At the r²SCAN with a full core hole level, an O atom (neighbours In at 2.13 Å (which has 5 O), In at 2.29 Å (5 O), In at 2.32 Å (6 O), In at 2.33 Å (5 O); 2.4 Å from the defect) at an O vacancy (charge 0; the missing O was bonded to 3 In; nearest metals In at 1.9 Å, In at 1.9 Å, In at 2.5 Å, In at 3.0 Å and Ga at 3.4 Å) in amorphous oxide with a metal composition of In:Ga:Zn = 3:2:1 (broadened by 1 eV, energy scale aligned to the experimental peak of ZnO) (remark: such values missed their lab check; a learned potential made the glass) shows an energy of the 5th of 5 peaks in the oxygen K-edge X-ray absorption spectrum of 544.5 eV.
According to r²SCAN with half a core hole, an O atom (neighbours Zn at 1.93 Å (which has 4 O), Zn at 1.99 Å (4 O), In at 2.07 Å (6 O)) in amorphous indium-zinc oxide (5:1 In:Zn) (quenched, defect-free, sample ID 2, 1 eV broadening applied, energy calibrant: measured ZnO peak) (remark: such values missed their lab check; a learned potential made the glass) has an energy of the 5th of 5 peaks in the oxygen K-edge X-ray absorption spectrum of 545.8 eV.
According to LAK with a full core hole on r²SCAN geometries, an O atom (neighbours Ga at 1.87 Å (which has 4 O), In at 2.08 Å (5 O), In at 2.11 Å (5 O)) in amorphous indium-gallium oxide (1:2 In:Ga) (quenched, defect-free, sample ID 8, 1 eV broadening applied, energy calibrant: measured ZnO peak) (remark: such values missed their lab check; a learned potential made the glass) has an energy of the 5th of 5 peaks in the oxygen K-edge X-ray absorption spectrum of 544.0 eV.